Calculated properties

Formula & Space group & System & Functional & Remark & Result \\
\hline
the first transition state in the aqueous cleavage of the Ge-Si bond of GeH(SiH3)(OH)-SiH3 (a cluster model of SiGe) by water (helped by H3PO4) & - & 3 further explicit waters, etchant at 1 mol/L, direct path with no adduct; at this point: Ge-O forms, Ge-Si breaks and H transfer & ωB97M-V/SMD//B3LYP-D4 & - & Ge-Si Wiberg bond order (bond to the leaving group) 0.11; intrinsic atomic orbital charge on the central Ge 0.96 e; intrinsic atomic orbital charge on the leaving Si -0.28 e; Ge-O Wiberg bond order (forming bond) 0.69 \\
a rearranged form of bare monoclinic ZrO2(001), after adsorbing 11.2 HCl per nm² & - & 1.07 nm² cell & r2SCAN+rVV10 & a rebuilt layer, which a real surface needn't reach & mean Bader charge (added Cl bonded to 1 Zr) -0.65 e; mean Cl-Zr bond length (added Cl bonded to 1 Zr) 2.466 Å \\
surface decomposition of CH$_3$CHCH* to CH$_2$CHCH* + H* on the Si termination of Mo$_5$Si$_3$(110) & - & - & rev-vdW-DF2 & a much lower path may exist & C-H distance in the transition state (breaking bond) 1.47 Å; magnitude of the transition state's imaginary frequency (rigid slab) 572 cm-1; net Bader charge on the adsorbate in the transition state -1.55 e; zero-point correction to the forward barrier -0.13 eV \\
Ge4SeS3 & P-1 & Ba on Ge's site, an ordered alloy, on the 2i site with 3 S neighbours at a mean 2.44 Å & r2SCAN+rVV10 & - & Bader charge of the Ba atom (defect charge 0) 1.42 e \\
AlN(10$\bar{1}$0) with each topmost Al capped by one NH$_2$ and each topmost N by one H & - & etch step *Al + *NH + HF(g) + HF(g) → *Al-F + *NH-H + HF(g) (HF splitting its H-F bond over Al and NH, with a second HF as the proton's relay), 0.93 nm² cell & r2SCAN+rVV10 & - & highest occupied level of the slab (before the step, relative to vacuum) -5.28 eV; lowest unoccupied level of the slab (before the step, relative to vacuum) -1.14 eV \\
amorphous gallium zinc oxide with an atomic Ga:Zn ratio of 1:2 & - & O atom (neighbours Ga at 1.86 Å (which has 4 O), Zn at 2.01 Å (4 O), Zn at 2.01 Å (4 O), Zn at 2.18 Å (4 O); 2.73 Å from the defect) at an O vacancy (charge +2; the missing O was bonded to 4 Zn; nearest metals Zn at 2.1 Å, Zn at 2.4 Å, Zn at 2.5 Å, Zn at 2.9 Å and Ga at 3.0 Å) & r2SCAN with a full core hole & such values missed their lab check; a learned potential made the glass; includes a lasting rearrangement of the glass & shift of the onset of the O K-edge absorption (relative to the same atom without the defect) -0.55 eV; shift of the centroid of the O K-edge absorption (relative to the same atom without the defect) -0.04 eV \\
the reaction NiCl2* → NiCl* + Cl* on Al-terminated Ni2Al3(10-11) & - & - & harmonic transition-state theory on rev-vdW-DF2 & this method missed its lab check on barriers; it probably has a faster way to split & log10 of the forward rate constant in s⁻¹ (200 °C) 11.2; log10 of the forward rate constant in s⁻¹ (300 °C) 11.5; log10 of the forward rate constant in s⁻¹ (400 °C) 11.6; log10 of the backward rate constant in s⁻¹ (300 °C, per site at unit coverages) 9.3; log10 of the reaction probability per collision from the gas (300 °C) 0.0 \\
amorphous indium zinc oxide with an atomic In:Zn ratio of 1:2 & - & O atom (bonded to 3 In and 1 Zn; 3.46 Å from the defect) at an O vacancy (charge +2; the missing O was bonded to 2 In and 2 Zn; nearest metals Zn at 2.3 Å, Zn at 2.3 Å, In at 2.7 Å, In at 3.0 Å and Zn at 3.0 Å) & LAK on r2SCAN geometries & such values missed their lab check; a learned potential made the glass & quadrupole coupling C_Q of ¹⁷O 1.50 MHz \\
zinc-blende SiGe & F-43m & B on Si's site next to interstitial F, an ordered alloy, charge -1, spin 1/2, about C3v symmetry, nucleus: Ge with 1 F at 2.20 Å and 3 Si at 2.36 Å, with the most spin & DD-PBE0 on HSE06 geometries & this charge is never the stable one; probably depends on the cell's size & net spin on the atom (in its Voronoi cell) 0.255 electrons \\
elementary step IrCl(CO)$_3$* → IrCl(CO)$_2$* + CO* on IrAl(110) (Al/Ir termination) precovered with 2.0 CH$_3$CH(CH$_2$)CH$_3$ per nm² & - & 1.02 nm² cell & optB88-vdW//rev-vdW-DF2 & the same calculation in rev-vdW-DF2 missed its lab check on clean surfaces' barriers; the clean surface's value is doubtful; further bonds break past the saddle & energy of the transition state less that on the clean surface, both relative to the gas -0.28 eV \\
Nb$_3$Al intermetallic & No. 223 & niobium atoms randomly occupying aluminum lattice sites, 6.2 per 100 lattice sites, or 25% of the Al sites & DFT-PBEsol & - & density of states at the Fermi level 1.1 states/(eV atom) \\
aqueous conversion of [Nb(O2)3(H2O)2]⁻ (roughly dodecahedral, singlet, ligand bound by 6 O) to [Nb(HO2)(O2)2(OH)]⁻ (pentagonal pyramidal, singlet, ligand bound by 5 O, protonated at O) & - & balanced by liquid water; ligand, in any protonation state: peroxide & r2SCAN-D4/SMD//B3LYP-D4 with no outer waters & not checked against measurements & standard Gibbs energy change at 25 °C 10.0 kJ/mol \\